Simulation summary

intermetallic Pt₄Au₅ in I4/mmm was studied in r2SCAN, where its theoretical density equals 19.80 g cm⁻³, its energy relative to competing phases equals 56 meV per atom, its cohesive energy of the solid equals 4.37 eV atom⁻¹ and its DOS at the Fermi level equals 0.64 per eV per atom.

Bi4P3Te in Pm was studied in r2SCAN, where its theoretical density equals 7.70 g cm⁻³, its energy relative to competing phases equals 146 meV per atom, its cohesive energy of the solid equals 2.61 eV atom⁻¹ and its DOS at the Fermi level equals 0.34 per eV per atom.

the barium silver telluride BaAg₃Te₃ in P6₃/m was studied in r2SCAN+rVV10, where its theoretical density equals 6.16 g cm⁻³, its energy relative to competing phases equals 103 meV per atom, its cohesive energy of the solid equals 3.32 eV atom⁻¹ and its DOS at the Fermi level equals 0.60 per eV per atom.

the lead zirconium titanium oxide Pb₅Zr₂Ti₃O₁₅ in Cm was studied in r2SCAN, where its theoretical density equals 7.88 g cm⁻³, its energy relative to competing phases equals 25 meV per atom and its cohesive energy of the solid equals 5.88 eV atom⁻¹.

Ti16Sn3MoO40 in P1 was studied in r2SCAN, where its theoretical density equals 4.78 g cm⁻³, its energy relative to competing phases equals 33 meV per atom and its cohesive energy of the solid equals 6.41 eV atom⁻¹.

Within r2SCAN, ZrScCN in R3m is found to have a theoretical density of 5.45 g cm⁻³, an energy relative to competing phases of 108 meV per atom, a cohesive energy of the solid of 7.01 eV atom⁻¹ and a DOS at the Fermi level of 0.08 per eV per atom.

Within r2SCAN, ZrVO4 in P2/c is found to have a theoretical density of 5.49 g cm⁻³, an energy relative to competing phases of 16 meV per atom and a cohesive energy of the solid of 6.79 eV atom⁻¹.

SrAg2In3 in C2/m was studied in r2SCAN, where its theoretical density equals 7.15 g cm⁻³, its energy relative to competing phases equals 30 meV per atom, its cohesive energy of the solid equals 2.77 eV atom⁻¹ and its DOS at the Fermi level equals 0.33 per eV per atom.

Within PBEsol, the hafnium aluminum nitride Hf₄AlN₂ in Cmcm is found to have a theoretical density of 12.27 g cm⁻³, an energy relative to competing phases of 59 meV per atom and a DOS at the Fermi level of 0.36 per eV per atom.

Within r2SCAN, Ca₇Ge₃O₂ in Cmmm is found to have a theoretical density of 3.41 g cm⁻³, an energy relative to competing phases of 122 meV per atom, a cohesive energy of the solid of 4.11 eV atom⁻¹ and a DOS at the Fermi level of 0.33 per eV per atom.

Within r2SCAN+rVV10, the indium tin sulfide In₂SnS in I4̄2d is found to have a theoretical density of 5.16 g cm⁻³, an energy relative to competing phases of 80 meV per atom and a cohesive energy of the solid of 3.22 eV atom⁻¹.

the magnesium palladium aluminum oxide Mg₈PdAl₁₅O₃₂ in R3̄m was studied in r2SCAN, where its theoretical density equals 3.77 g cm⁻³, its energy relative to competing phases equals 16 meV per atom and its cohesive energy of the solid equals 6.02 eV atom⁻¹.

monoclinic In₂Ge₂O₇ was studied in r2SCAN, where its theoretical density equals 5.64 g cm⁻³, its energy relative to competing phases equals 12 meV per atom and its cohesive energy of the solid equals 4.75 eV atom⁻¹.

the potassium manganese fluoride K₂Mn₃F₈ in C2/m was studied in r2SCAN+U, where its theoretical density equals 3.05 g cm⁻³ and its energy relative to competing phases equals 49 meV per atom.

Hf3InN in Cmcm was studied in r2SCAN, where its theoretical density equals 12.47 g cm⁻³, its energy relative to competing phases equals -32 meV per atom, its cohesive energy of the solid equals 6.22 eV atom⁻¹ and its DOS at the Fermi level equals 0.41 per eV per atom.

intermetallic ZrNb₂ in I4/mmm was studied in r2SCAN, where its theoretical density equals 7.77 g cm⁻³, its energy relative to competing phases equals 55 meV per atom, its cohesive energy of the solid equals 6.13 eV atom⁻¹ and its DOS at the Fermi level equals 1.36 per eV per atom.